Calculated properties

According to rev-vdW-DF2, an isolated sheet of CrAsBr (No. 156) (4-layer stack) has an avg. NN distance rNN of 2.480 Å, a separation of the outermost nuclei along the surface normal of 19.96 Å and an average interlayer distance d of 5.731 Å. According to DFT (PBE), the (010) surface of MnFe2Co (Imm2) (8.1 Å film) has an avg. NN distance rNN of 2.406 Å, a vertical distance between the film's topmost and bottommost nuclei of 6.202 Å and a smallest interatomic separation of 2.372 Å.